Crystal; Symmetry; System; Functional; Result
cubic V4N; Pm-3m, cubic; +0.5% equibiaxial strain in (110); DFT (PBEsol); "density of electronic states g(E) within roughly 0.2 eV on either side of the Fermi level 1.224 states/eV per atom; E_strained − E_unstrained -0.018 meV/atom; average in-plane stress (σxx + σyy)/2 (tensile > 0) -0.213 GPa"
Ta5VRhNi; Pmm2; -; DFT (PBEsol); density of electronic states g(E) within roughly 0.2 eV on either side of the Fermi level 0.770 states/eV per atom